DFT results

| formula | space group | system | functional | remark | E_surf [J m-2] |
|---|---|---|---|---|---|
| LaPbSbO6(11-20) slab | P312 | thickness t = 10.9 Å | PBEsol | - | 1.08 |
| ordered InTe0.5Se0.5(11-20) slab | R-3m | thickness t = 6.4 Å | r2SCAN | - | 0.32 |
| ZnGePAs(010) slab | Cc | thickness t = 11.8 Å | r2SCAN+D3(BJ) | - | 0.95 |
| TiIrGe(001) slab | Pnma | thickness t = 3.7 Å | PBEsol | - | 1.98 |
| MgLaNi2As2(11-20) slab | P-3m1 | thickness t = 8.2 Å | SevenNet-l3i5 (machine-learned potential) | - | 0.82 |
| Pd3CuGa2(110) slab | P4/mmm | thickness t = 8.8 Å | HISS+SOC | doubtful: it includes the strain energy of another functional's geometry | 1.11 |
| BaAgBi(100) slab | P4/nmm | thickness t = 10.0 Å | r2SCAN | - | 0.56 |
| Cs3Au2Br(101) slab | P4/mmm | thickness t = 8.0 Å | WC | doubtful: it includes the strain energy of another functional's geometry | 0.26 |
| Cs3BAs2(110) slab | C2/c | thickness t = 13.5 Å | PET-MAD-S 1.6 (machine-learned potential) | - | 0.20 |
| Y7Pd2S2(010) slab | Imm2 | thickness t = 14.9 Å | r2SCAN | - | 1.43 |
| ScInO(10-11) slab | R-3m | thickness t = 11.8 Å | r2SCAN | - | 0.82 |
| Sr3Al2Sn2 | Immm | (100) surface, 4.5 Å film | rev-vdW-DF2 | doubtful: it includes the strain energy of another functional's geometry | 0.81 |
| Sr2Pd2Ag(100) slab | P4/mbm | thickness t = 14.8 Å | TM | doubtful: it includes the strain energy of another functional's geometry | 0.92 |
| Pb2HgS3(100) slab | C2/m | thickness t = 12.0 Å | HSE06 | - | 0.21 |
| Sc2FeIn | P4/mmm | (110) surface, 4.5 Å film | PBEsol | - | 1.34 |
| AuAg2In(100) slab | I4/mmm | thickness t = 6.1 Å | PBEsol | - | 1.04 |